Computed values

At the HSE06 level, a neutral Rh-on-Co antisite in RhCo3Sb12 (R-3) (32-atom cell, from the pure elements) (remark: doubtful: it includes the strain energy of another functional's geometry) shows a defect formation energy of -1.67 eV.
At the PBEsol level, V_{S}^{0} in La3N2S (P-3m1) (24-atom cell, from the pure elements) shows a defect formation energy of 4.54 eV.
According to r2SCAN+rVV10, a neutral Fe vacancy in FePSe (P21/c) (48-atom cell, from the pure elements) (remark: doubtful: it includes the strain energy of another functional's geometry) has a defect formation energy of 2.83 eV.
According to r2SCAN+rVV10, V_{Ti}^{0} (site 2 of 2) in Ti2Co2Ni2GaAl (P-4m2) (32-atom cell, from the pure elements) (remark: doubtful: it includes the strain energy of another functional's geometry) has a defect formation energy of 3.63 eV.
According to HSE06+D3(BJ), V_{H}^{0} (site 2 of 3) in LiYB4H16 (P-42m) (44-atom cell, from the pure elements) (remark: doubtful: it includes the strain energy of another functional's geometry) has a defect formation energy of 1.94 eV.
At the rMS-RPBEl level, Ni_{Sn}^{0} in HfRhNiSn (F-43m) (32-atom cell, from the pure elements) (remark: doubtful: it includes the strain energy of another functional's geometry) shows a defect formation energy of 1.24 eV.
At the LDA level, V_{Ru}^{0} (next to 12 Mn, 3 Nb and 1 Ru) in NbMn8Ru3 (P3m1) (36-atom cell, from the pure elements) (remark: doubtful: it includes the strain energy of another functional's geometry) shows a defect formation energy of 3.74 eV.
According to r2SCAN+SOC, a neutral Ru vacancy in ScRu2P2 (I4/mmm) (25-atom cell, from the pure elements) (remark: doubtful: it includes the strain energy of another functional's geometry) has a defect formation energy of 1.54 eV.
At the PBEsol level, a neutral Sc-on-Mn antisite in ScMnAlS4 (Imma) (28-atom cell, from the pure elements) shows a defect formation energy of -3.49 eV.
According to r2SCAN+D3(BJ)-ATM, a neutral N vacancy (site 1 of 6) in YSc4InN6 (P3m1) (36-atom cell, from the pure elements) has a defect formation energy of 3.88 eV.
At the r2SCAN level, V_{P}^{0} (site 1 of 3) in ordered InP0.375As0.625 (R3m) (48-atom cell, from the pure elements) shows a defect formation energy of 2.79 eV.
According to PBEsol, Ga_{Al}^{0} (site 2 of 2) in Ga4Al2P3As3 (Pm) (24-atom cell, from the pure elements) has a defect formation energy of 0.31 eV.
At the PBEsol level, V_{Fe}^{0} (next to 8 Fe) in Fe5GaGe2 (I4/mmm) (32-atom cell, from the pure elements) (remark: doubtful) shows a defect formation energy of 1.92 eV.
At the r2SCAN+rVV10 level, V_{O}^{0} (site 2 of 6) in CsP2H3O6 (P-1) (24-atom cell, from the pure elements) shows a defect formation energy of 3.69 eV.
At the r2SCAN level, V_{Sb}^{0} (site 3 of 4) in La4Ni3Sb8 (P-4m2) (30-atom cell, from the pure elements) (remark: doubtful) shows a defect formation energy of 2.84 eV.
According to LDA, a neutral Hg vacancy (site 1 of 2) in CdHgZnSe3 (P3m1) (36-atom cell, from the pure elements) has a defect formation energy of 1.94 eV.